First-principles data

bare Pt(111), Cl atom (bonded to 3 Pt of the surface) of reacted Si2Cl6 (split into Cl3Si (on Pt), Cl2Si (on Pt) and Cl (on Pt)), coverage 0.94 per nm² / r²SCAN+rVV10 (remark: other products may be lower) / shortest bond length Cl-Pt (to the surface): 2.45 Å / longest bond length Cl-Pt (to the surface): 2.52 Å / height above the adsorbate-free surface's top heavy atom: 1.8 Å